Calculated properties

We ran rev-vdW-DF2 on the band of the bend of OH bonded to Sn (mixed with the bend of OH bonded to Si; one mode per cell) at the reacting site after the step Sn-O-H* + HfCl4 → Sn-O-HfCl3* + HCl (earlier: SnCl4 binds at O-H and loses Cl as HCl, then H2O replaces the grafted group's Cl with OH, releasing HCl (three times)) on low-cristobalite SiO<sub>2</sub>(101) (single-silanol coverage: 4.9 nm⁻²) (cell area 1.6 nm²) (remark: such values missed their lab check in r2SCAN+rVV10; the product may have lower forms) and found that its harmonic vibrational wavenumber ν̃ is 866 cm-1.
We ran r2SCAN+rVV10 on the band of the bend of CH bonded to two C and Co (mixed with the C-C stretch of CH bonded to two C and Co; the 3rd highest in wavenumber of 6 such; 2 modes per cell) at the reacting site after the step CoCp(CO)2 → Co(C5H5)(CO)* + CO* on pristine Rh(111) (cell area 1.0 nm²) (remark: such values missed their lab check in r2SCAN+rVV10; the product may have lower forms) and found that its harmonic band position averaged over modes with intensities as weights is 1063 cm-1 and its ν̃_harm with H replaced by ²H is 754 cm-1.
We ran RPBE at r2SCAN's lattice on P on Si's site next to interstitial O in beta-Si3N4 [P63/m] (charge 0, Cs symmetry, local vibrational mode: the 3rd highest of 3, mostly of atoms other than the defect's P and O, in a phonon gap) (remark: its lab check passed, but had no case like this) and found that its ω<sub>harm</sub> is 793 cm-1.
When the band of the O-H stretch of weakly hydrogen-bonded OH bonded to Ga and W (one mode per cell) at the reacting site before the step O-WF5* + H2O → O-WF4(OH)* + HF (earlier: WF6 binds at O-H and loses F as HF) on amorphous InGaZnO<sub>4</sub> slab bearing 6.9 OH per square nanometer of surface (cell area 1.2 nm²) is calculated with r2SCAN+rVV10 (remark: such values missed their lab check in r2SCAN+rVV10; one small patch, and a learned potential made the glass), the harmonic vibrational wavenumber ν̃ is 3647 cm-1 and the ν̃_harm with H replaced by ²H is 2656 cm-1.
When the band of the symmetric C-H stretch of CH2 bonded to C and Zn (one mode per cell) at the reacting site before the step ZnEt* → Zn* + Et* (earlier: ZnEt2 dissociates at its bond to Et) on pristine Ir(111) (cell area 1.0 nm²) is calculated with DFT-PBEsol (remark: such values missed their lab check in r2SCAN+rVV10), the harmonic vibrational wavenumber ν̃ is 2953 cm-1.
When the band of the bend of NH bonded to three Hf (the higher in wavenumber of 2 such; one mode per cell) at the reacting site after the step N-H* + HfCl4 → N-HfCl3* + HCl on aminated monoclinic HfO<sub>2</sub>(001) with 3.8 bridging NH<sub>2</sub> and 3.8 bridging OH per square nanometre (cell area 1.1 nm²) is calculated with r2SCAN+rVV10 (remark: such values missed their lab check in r2SCAN+rVV10; the product may have lower forms), the harmonic vibrational wavenumber ν̃ is 758 cm-1.
When the band of the Mo-Cl stretch of Cl bonded to Mo (mixed with the skeletal bend at Mo bonded to three Cl and two O; the higher in wavenumber of 2 such; 2 modes per cell) at the reacting site after the step O-MoCl4* + H2O → O-MoCl3(OH)* + HCl (earlier: MoCl5 binds at O-H and loses Cl as HCl) on hydroxylated α-Al2O3(0001), with 15.3 bridging OH per nm² (1.4 nm² cell) is calculated with DFT-PBEsol (remark: such values missed their lab check in r2SCAN+rVV10; the product may have lower forms; less sure, as it couples to atoms that were held), the harmonic band position averaged over modes with intensities as weights is 387 cm-1.
When Li on Zn's site in zinc-blende ZnSe [F-43m] (charge -1, Td symmetry, local vibrational mode: the only one, 3-fold degenerate) is calculated with DFT-r2SCAN, the ω<sub>harm</sub> is 382 cm-1, the harmonic mode frequency ω (64-site supercell, Brillouin zone sampled at one point) is 400 cm-1 and the harmonic mode frequency ω (defect Li as ⁶Li instead of ⁷Li) is 411 cm-1.